{"formula": "Mo2Ti2CN3", "sg": "R3m, #160", "xc": "DFT-r2SCAN", "density of states within about 0.2 eV of the Fermi level [states/eV per atom]": 0.474}
{"formula": "Li2PdCd", "sg": "Fm-3m, #225", "case": "on the lattice of Li2PdAg", "xc": "DFT (LDA)", "density of states within about 0.2 eV of the Fermi level [states/eV per atom]": 0.299}
{"formula": "Co2Pt3PdSi3", "sg": "Amm2, #38", "case": "+0.75% uniaxial strain along [100]", "xc": "DFT-PBEsol", "density of states within about 0.2 eV of the Fermi level [states/eV per atom]": 0.713, "spin polarisation near the Fermi level [%]": -69.05, "largest spin moment on one atom [μB]": 1.027, "energy relative to the unstrained cell [meV/atom]": 0.159, "uniaxial stress, positive in tension [GPa]": 0.529}
{"formula": "CoNi3GeSi3", "sg": "Pm, #6", "case": "+3% biaxial strain in the (010) plane, other dimensions held", "xc": "DFT (LDA)", "density of states within about 0.2 eV of the Fermi level [states/eV per atom]": 0.308, "energy relative to the unstrained cell [meV/atom]": 25.22, "mean in-plane stress, positive in tension [GPa]": 10.73}
{"formula": "HfVSi2", "sg": "Pmmm, #47", "xc": "DFT-PBE", "density of states within about 0.2 eV of the Fermi level [states/eV per atom]": 0.735, "mean Fermi velocity [10⁵ m/s]": 3.823, "shear modulus (Hill average) [GPa]": 56.90, "Young's modulus (Hill average) [GPa]": 150.1, "Poisson's ratio (Hill average)": 0.319, "longitudinal speed of sound in a polycrystal [km/s]": 5.258}
{"formula": "NbRu", "sg": "P4/mmm", "xc": "WC", "density of states within about 0.2 eV of the Fermi level [states/eV per atom]": 1.180, "mean Fermi velocity [10⁵ m/s]": 4.641}
{"formula": "ZrMoGeSi3", "sg": "Amm2, #38", "case": "on the lattice of WMoGeSi3", "xc": "DFT-PBEsol", "density of states within about 0.2 eV of the Fermi level [states/eV per atom]": 0.369}
{"formula": "CoNiGeSi", "sg": "Pmn21, #31", "case": "on the lattice of PdNiGeSi", "xc": "WC", "density of states within about 0.2 eV of the Fermi level [states/eV per atom]": 0.415}